Simulation summary

When monoclinic barium zinc mercury oxide (Ba2ZnHgO4) (space group #11) (superlattice with a 2 + 2 repeat) is calculated with DFT (r2SCAN), the mean distance from Zn to its 2 nearest neighbours is 1.755 Å.